PBEsol+D3(BJ) gives C4Se6 (P2_1/c) (remark: doubtful: it includes the strain energy of another functional's geometry) a formation energy of 0.67 eV per atom.

rev-vdW-DF2 predicts that OsSb6O12 (R-3) has a formation energy of -1.36 eV per atom.

PET-OMat-S (machine-learned potential) gives Pt3Pd4 (R3) a formation energy of -0.04 eV per atom.

r2SCAN meta-GGA gives YLuIn2Al4 (P4/mmm) a formation energy of -0.41 eV per atom.

SevenNet-l3i5 (machine-learned potential) predicts that CaLa2HfO6 (P-6m2) has a formation energy of -3.24 eV per atom.

rMS-RPBEl gives Hf4NbMoN6 (Amm2) (remark: doubtful: it includes the strain energy of another functional's geometry) a formation energy of -1.25 eV per atom.

r2SCAN meta-GGA predicts that Ni2InBi3 (Amm2) has a formation energy of 0.15 eV per atom.

SCAN predicts that YGe2 (P6/mmm) has a formation energy of -0.60 eV per atom.

optPBE-vdW gives TaMo (C2/m) a formation energy of -0.16 eV per atom.

r2SCAN meta-GGA gives Y2ScInN4 (Cmmm) a formation energy of -1.50 eV per atom.

rev-vdW-DF2 gives HfTiSnS6 (Cm) a formation energy of -1.19 eV per atom.

PET-OMat-S (machine-learned potential) gives FeAl4 (I4/m) a formation energy of -0.13 eV per atom.

PET-OMat-S (machine-learned potential) predicts that TiSnS4 (P-4m2) has a formation energy of -0.79 eV per atom.

HSE06 hybrid DFT gives Cd2AlNS2 (Cmc2_1) a formation energy of -0.77 eV per atom.

DFT-LDA gives TaNbS4 (R3m) a formation energy of -1.41 eV per atom.

BEEF-vdW predicts that TiTa2WS8 (P2/m) has a formation energy of -1.00 eV per atom.

r2SCAN meta-GGA gives PdSiSe (Pca2_1) a formation energy of -0.47 eV per atom.

DFT (PBEsol) predicts that Rh5Mn (P4/mmm) has a formation energy of -0.02 eV per atom.

optPBE-vdW gives ScPdSn2 (P4/nmm) (remark: doubtful: it includes the strain energy of another functional's geometry) a formation energy of -0.55 eV per atom.

r2SCAN meta-GGA gives AlB4N3As2 (R3m) a formation energy of -0.28 eV per atom.

MACE-MPA-0 (machine-learned potential) predicts that Ti2Nb2Cr6CoNi (P2/m) has a formation energy of -0.13 eV per atom.

r2SCAN-L predicts that NbPb2S5Se (P3m1) (remark: doubtful: it includes the strain energy of another functional's geometry) has a formation energy of -0.38 eV per atom.

GAM predicts that CoNiAl2 (P4/mmm) has a formation energy of -0.57 eV per atom.

optB88-vdW gives MgHfTiAg (P4mm) (remark: doubtful: it includes the strain energy of another functional's geometry) a formation energy of -0.08 eV per atom.